According to HSE, a complex of Ge substituting for Al and Hf substituting for Al in alpha-Al2O3 (charge -1, spin 1/2, about C3 symmetry, nucleus: Al with 6 O at 1.86 to 1.99 Å, 3.33 Å from the atom with the most spin) (remark: the isotropic part lacks core polarization) has a ²⁷Al isotropic hyperfine coupling constant of -4.02 MHz and a ²⁷Al anisotropic hyperfine constant b (A∥ = a + 2b) of 0.98 MHz.
According to r2SCAN on HSE06 geometries, Ca substituting for Al in wurtzite AlN (charge 0, spin 1/2, about Cs symmetry, nucleus: Al with 4 N at 1.88 to 1.90 Å, 3.27 Å from the atom with the most spin) (remark: the isotropic part lacks core polarization) has a ²⁷Al isotropic hyperfine coupling constant of -0.09 MHz and a ²⁷Al anisotropic hyperfine constant b (A∥ = a + 2b) of 0.66 MHz.